First-principles data

Compound; Space group; System; Functional; Remark; Result
cubic GaAs; -; nearest-neighbor V(As)–C(As) pair, spin state with total moment 0 μB for defect charge +2 and 1 μB for defect charge +1; HISS; "one charge is never the lowest (negative U); from an extrapolated curve; such barriers missed their lab check, and real ones can be far lower"; ΔE_b for hole capture, q = +1 (classical, from potential energy curves along the configuration coordinate) 0.00 eV
cubic In2O3; -; point defect Re(In), on In bonded to 6 O at 2.18 Å on average, magnetization 2 μB per cell at charge +2 and 3 μB per cell at charge +1, not the lowest-energy form at charge +2; HISS; "the host also self-traps holes; from an extrapolated curve; such barriers missed their lab check, and real ones can be far lower"; ΔE_b for hole capture, q = +1 (classical, from potential energy curves along the configuration coordinate) 0.32 eV
cubic BAs; -; point defect Mn(B), spin state with total moment 3 μB for defect charge +1 and 4 μB for defect charge 0; HISS; "may be a broken-symmetry spin state; the carrier changes its orbital on the way; such barriers missed their lab check, and real ones can be far lower"; "ΔE_b for hole capture, q = 0 (classical, from potential energy curves along the configuration coordinate) 0.00 eV; activation barrier for capture of a hole at charge 0, Marcus model 0.00 eV"
anatase TiO2; No. 141; point defect V(Ti), μ_tot(q = 0) = 2 μB, μ_tot(q = -1) = 1 μB, q = -1 in a metastable atomic configuration; DD-r2SCAN; "one charge is never the lowest (negative U); the host also self-traps holes; from an extrapolated curve; such barriers missed their lab check, and real ones can be far lower"; "ΔE_b for hole capture, q = -1 (classical, from potential energy curves along the configuration coordinate) 0.12 eV; activation barrier for capture of a hole at charge -1, Marcus model 0.05 eV"
α-Al2O3; -; nearest-neighbor H(i)–Zn(Al) pair, μ_tot(q = 0) = 0 μB, μ_tot(q = -1) = 1 μB, q = -1 in a metastable atomic configuration; HISS; "one charge is never the lowest (negative U); one vibration describes it poorly; from an extrapolated curve; such barriers missed their lab check, and real ones can be far lower"; "electron capture barrier E_b (classical, CCD, initial charge state q = 0) 0.73 eV; electron capture barrier from Marcus theory (initial charge state 0) 0.49 eV"
zinc-blende GaP; F-43m; Ga on P's site, net spin 1 μB at charge -1 and 0 μB at charge -2; DD-r2SCAN; such barriers missed their lab check, and real ones can be far lower; "electron capture barrier E_b (classical, CCD, initial charge state q = -1) 0.54 eV; electron capture barrier from Marcus theory (initial charge state -1) 0.66 eV; activation barrier for capture of a hole at charge -2, Marcus model 0.86 eV"
wurtzite ZnO; No. 186; point defect As(Zn), spin state with total moment 0 μB for defect charge +3 and 1 μB for defect charge +2; HISS; "one charge is never the lowest (negative U); such barriers missed their lab check, and real ones can be far lower"; ΔE_b for hole capture, q = +2 (classical, from potential energy curves along the configuration coordinate) 0.13 eV
Ge-I; -; nearest-neighbor P(Ge)–Bi(Ge) pair, spin state with total moment 0 μB for defect charge +2 and 1 μB for defect charge +1; HISS; "one charge is never the lowest (negative U); the pair isn't bound at some charges; such barriers missed their lab check, and real ones can be far lower"; ΔE_b for hole capture, q = +1 (classical, from potential energy curves along the configuration coordinate) 0.03 eV
zinc-blende ZnSe; F-43m; interstitial Se, net spin 1 μB at charge +1 and 0 μB at charge 0; HISS; such barriers missed their lab check, and real ones can be far lower; "electron capture barrier E_b (classical, CCD, initial charge state q = +1) 2.08 eV; electron capture barrier from Marcus theory (initial charge state +1) 2.43 eV; activation barrier for capture of a hole at charge 0, Marcus model 0.01 eV"
monoclinic HfO2; No. 14; nearest-neighbor Ta(Hf)–N(O) pair, on O bonded to 3 Hf at 2.08 Å on average, magnetization 1 μB per cell at charge +3 and 0 μB per cell at charge +2, not the lowest-energy form at charge +2; HISS; "one charge is never the lowest (negative U); the pair isn't bound at some charges; the host also self-traps holes; such barriers missed their lab check, and real ones can be far lower"; "ΔE_b for hole capture, q = +2 (classical, from potential energy curves along the configuration coordinate) 0.17 eV; activation barrier for capture of a hole at charge +2, Marcus model 0.18 eV"
InGaZnO4; No. 10; nearest-neighbor F(i)–Hf(In) pair, cation-ordered structure, In site coordinated by 6 O, average distance 2.19 Å, total magnetic moment 1 μB for q = +1 and 0 μB for q = 0, metastable configuration for q = +1; DD-r2SCAN; "one vibration describes it poorly; such barriers missed their lab check, and real ones can be far lower"; electron capture barrier E_b (classical, CCD, initial charge state q = +1) 0.19 eV
alpha-quartz SiO2; P3221; B on Si's site next to interstitial Cu, net spin 0 μB at charge 0 and 1 μB at charge -1; HISS; "one charge is never the lowest (negative U); from an extrapolated curve; such barriers missed their lab check, and real ones can be far lower"; "electron capture barrier E_b (classical, CCD, initial charge state q = 0) 0.35 eV; electron capture barrier from Marcus theory (initial charge state 0) 0.34 eV"